DFT results

Task: estimate the LAK + Boltzmann transport with a constant mean free path result for TaRuTe4 [Pmn21] (r²SCAN geometry, a < b < c setting) (remark: the same calculation in r2SCAN missed its lab check; without dispersion, so weakly bound layers or chains may lie too far apart; so anisotropic that a polycrystal's value can lie far from the mean).
Answer: apparent carrier concentration from the magnitude of the mean Hall coefficient at 295 K 0.393 ×10²² cm⁻³ and μH(295 K) per nm of mean free path 3.19 cm²/Vs

Task: estimate the ωB97M-V//ωB97X-D3(BJ) result for the gas-phase dissociative electron attachment e⁻ + InCl2(OtBu) → InCl(OtBu) + Cl⁻ (remark: not checked against measurements).
Answer: thermochemical threshold at 0 K 0.18 eV

Task: estimate the DD-r2SCAN result for a Ti-on-Ge substitution (Ti_Ge) in tetragonal germanium dioxide (global-minimum configuration found for each charge state) (remark: the supercell may bias an open shell's anisotropy; not checked against measurements).
Answer: gradient of formation energy against tensile biaxial strain, (001) plane, charge -1, p-type limit (EF at VBM) -97 meV/% and rate of change of formation energy with axial tensile strain, stress applied along [100] only, charge -1, electron chemical potential at the valence band maximum -25 meV/%

Task: estimate the r2SCAN meta-GGA result for polar orthorhombic (Pca21) Hf0.5Zr0.5O2 with Gd on 6.25% of the cation sites and compensating vacancies on 1.56% of the O sites (one Hf15Zr15Gd2O63 quasi-random supercell as a single-domain (001) film, equibiaxial strain of -2%, Voigt axes set with 1 on the long axis and 3 on the polarization vector counted from the fluorite structure) (remark: not checked against measurements).
Answer: elastic constant C44 88 GPa, elastic constant C55 87 GPa and elastic constant C66 130 GPa

Q: What does ωB97X-D3(BJ) give for the product complex of the gas-phase protolysis Rh(cod)Cp + HI → Rh(cod)I + CpH (singlet; cod: 1,5-cyclooctadiene)?
A: The Rh-C bond length (bond that breaks during the reaction) is 2.15 Å, the Rh-C Mayer bond order (bond broken by the reaction) is 2.38, the H-I bond length (bond that breaks during the reaction) is 2.74 Å, the H-I Mayer bond order (bond broken by the reaction) is 0.00, the Rh–I distance (bond formed in the reaction) is 2.72 Å and the Rh-I MBO (bond formed on reaction) is 0.80.

Task: estimate the RPBE-D3//r2SCAN+rVV10 result for Ta(NtBu)(NEt2)3 adsorbed on bare monoclinic ZrO2(-111) (coverage 0.56 per nm², reacted: split into TaC12H29N3 (on O and Zr) and C4H10N (on Zr), 1 Ta-N bond opened) (remark: not checked against measurements; other products may be lower).
Answer: reaction energy for chemisorption from the gas, with reaction at the surface (negative = exothermic) -2.43 eV

Q: What does DD-r2SCAN give for an interstitial Ta atom (Ta_i) in monoclinic hafnium oxide [P21/c] (spin magnetic moments of 0 and 1 μB in charge states +1 and 0, respectively) (remark: a lower electronic state was found; the host also self-traps holes; such values missed their lab check)?
A: The vertical emission energy for recombination of a valence band hole with the defect in charge state 0 is 4.22 eV and the vertical hole photoionization energy of the defect in charge state +1 is 6.45 eV.

Q: What does r2SCAN+rVV10//rev-vdW-DF2 give for the reaction of adsorbed AlI with adsorbed H to form adsorbed Al and adsorbed HI on Al-terminated Al3Ta(110) (remark: this method puts whole depositions too far uphill; the surface itself rearranges)?
A: The energy change of the surface reaction, each species adsorbed on its own is 1.13 eV.

Q: What does HSE06 on r2SCAN geometries give for an O atom (bonded to 3 In and 1 Zn; 3.17 Å from the defect) at interstitial H (charge +1; as a hydroxyl; nearest metals Zn at 2.4 Å, In at 2.5 Å, Zn at 2.5 Å, In at 2.6 Å and In at 2.6 Å) in amorphous phase of In-Ga-Zn-O with 4:2:3 cation stoichiometry (remark: such values missed their lab check; a learned potential made the glass)?
A: The ¹⁷O quadrupolar coupling constant C_Q is -4.01 MHz.

Task: estimate the rev-vdW-DF2//r2SCAN+rVV10 result for the reaction Y* + 3 F* + 2 pyridine(g) → Y vacancy + YF3(py)2(g) (py = pyridine) at a top Y atom (originally bonded to 8 F) on YF3(010) (1.66 nm² cell) (remark: not checked against measurements).
Answer: net reaction energy per atom removed 3.17 eV

Q: What does r2SCAN+rVV10 give for rock-salt MgO with 8 Sr for Mg in 16 formula units (one quasi-random cell, stress-free, space group P1, pseudocubic axes a ≤ b ≤ c) (remark: not checked against measurements; includes local shifts around the defects)?
A: The avg. Mg polar shift ∥ a is 0.081 Å, the b component of the average Mg polar displacement is 0.039 Å, the mean Mg polar displacement along the c axis is 0.109 Å and the ionic polarization calculated from formal charges is 7.3 μC/cm2.

Task: estimate the ωB97M-V/SMD//B3LYP-D4 result for the aqueous reaction with reactants H2O2 and Si(OH)(SiH3)3 and products H2O and Si(OH)(SiH3)2(OSiH3) (un-ionized molecules at 1 M in pure water, without explicit solvation) (remark: checked against only a few measurements).
Answer: ΔrG(25 °C) -517.2 kJ mol⁻¹ and ΔE_elec of reaction -532.8 kJ mol⁻¹